{"formula": "ε-FeSi", "sg": "P213", "case": "(001) surface, 4.4 Å film", "xc": "HSE06 hybrid DFT", "largest spin moment on one atom [μB]": 2.775}
{"formula": "Hf2PtSe4S2", "sg": "Cm", "xc": "rev-vdW-DF2", "remark": "doubtful", "mean electron effective mass [electron masses]": 0.96}
{"formula": "IrMgP", "sg": "Pnma", "case": "Zn(Mg), substitution level 1/8", "xc": "r2SCAN+SOC", "remark": "doubtful: it includes the strain energy of another functional's geometry", "substitution energy [eV]": 1.38}
{"formula": "zinc fluorotitanate", "sg": "Fm-3m", "case": "Va(Zn)^{×}, 32 atoms/cell", "xc": "DFT-LDA", "computed widest gap near the Fermi level [eV]": 4.303, "computed gap between filled and empty levels [eV]": 0.000}
{"formula": "WTaS4", "sg": "R3m", "case": "As(S) (site 4 of 4), substitution level 1/16", "xc": "rev-vdW-DF2", "remark": "doubtful: it includes the strain energy of another functional's geometry", "substitution energy [eV]": 2.55}
{"formula": "AgRbO2", "sg": "Cmcm", "xc": "OFR2", "remark": "doubtful: it includes the strain energy of another functional's geometry", "formation energy [eV per atom]": -0.76}
{"formula": "Mo2WCr3C6", "sg": "P3m1", "case": "Mn(Cr) (site 2 of 3), x_Mn = 8.33%", "xc": "TM", "density of states within about 0.4 eV of the Fermi level [states/eV per atom]": 0.287}
{"formula": "In3P2As", "sg": "Pmn21", "case": "(100) surface, 10.5 Å film", "xc": "TASK", "electron affinity [eV]": 3.39}
{"formula": "WNi3Zn2", "sg": "P4/mmm", "case": "(110) surface, 7.5 Å film", "xc": "HSE06 hybrid DFT", "remark": "doubtful: it includes the strain energy of another functional's geometry", "surface energy [J/m²]": 2.18}
{"formula": "Mn2WTa3 (110)", "sg": "P4/mmm", "case": "thickness t = 8.7 Å", "xc": "r2SCAN+rVV10", "surface energy [J/m²]": 3.44}
{"formula": "Sn2Ni2ScLa", "sg": "C2/m", "case": "C(i)^{×}, 24 atoms/cell", "xc": "GGA-PBEsol", "density of states within about 0.4 eV of the Fermi level [states/eV per atom]": 0.597}
{"formula": "double perovskite WFeBa2O6", "sg": "Fm-3m", "case": "Bi(Fe), substitution level 1/4", "xc": "r2SCAN meta-GGA", "net spin moment of the cell [μB]": 11, "largest spin moment on one atom [μB]": 3.583}
{"formula": "Ag4LaCa2Ba", "sg": "R-3m", "case": "Sr(Ba), substitution level 1/4", "xc": "r2SCAN meta-GGA", "density of states within about 0.4 eV of the Fermi level [states/eV per atom]": 0.682}
{"formula": "Mn2CrCGe", "sg": "I4/mcm", "case": "(100) surface, 10.4 Å film", "xc": "r2SCAN meta-GGA", "remark": "doubtful", "work function [eV]": 3.83}
{"formula": "Cu2LuSi2 (100)", "sg": "I4/mmm", "case": "thickness t = 7.7 Å", "xc": "HSEsol+SOC", "remark": "doubtful", "density of states within about 0.2 eV of the Fermi level [states/eV per atom]": 0.327}
{"formula": "Ga2In4AsSb5", "sg": "P3m1", "case": "Pb(In) (site 2 of 4), substitution level 1/12", "xc": "MACE-MPA-0 (machine-learned potential)", "substitution energy [eV]": 0.73}
{"formula": "SnInCu2Pd2 (100)", "sg": "I4mm", "case": "thickness t = 7.5 Å", "xc": "GGA-PBEsol", "density of states within about 0.2 eV of the Fermi level [states/eV per atom]": 0.443}
{"formula": "NaNiO2", "sg": "Pmmn", "case": "(100) surface, 7.0 Å film", "xc": "r2SCAN meta-GGA", "density of states within about 0.2 eV of the Fermi level [states/eV per atom]": 0.274, "spin polarisation near the Fermi level [%]": -64.74, "largest spin moment on one atom [μB]": 1.516}
{"formula": "AuSrO2", "sg": "R-3m", "xc": "r2SCAN meta-GGA", "density of states within about 0.4 eV of the Fermi level [states/eV per atom]": 1.140}
{"formula": "Cs2LiSb", "sg": "Cmcm", "xc": "GGA-PBEsol", "remark": "doubtful", "mean electronic relative permittivity": 6.669, "long-wavelength refractive index (mean over directions)": 2.582}
{"formula": "CuPt2Y (100)", "sg": "I4/mmm", "case": "thickness t = 6.1 Å", "xc": "GGA-PBEsol", "surface energy [J/m²]": 1.71}
{"formula": "ordered Cd0.6Hg0.4Se0.8Te0.2", "sg": "P1", "case": "Zn(Hg) (next to 2 Se and 2 Te), substitution level 1/6", "xc": "PBE0", "computed widest gap near the Fermi level [eV]": 1.417, "computed gap between filled and empty levels [eV]": 1.417}
{"formula": "Ir4TiLa2P3", "sg": "P-4m2", "case": "Ar(i)^{×}, 30 atoms/cell", "xc": "GGA-PBEsol", "density of states within about 0.4 eV of the Fermi level [states/eV per atom]": 0.535}
{"formula": "B3AlNAs3", "sg": "Amm2", "xc": "HSE06 hybrid DFT", "mean electron effective mass [electron masses]": 0.31}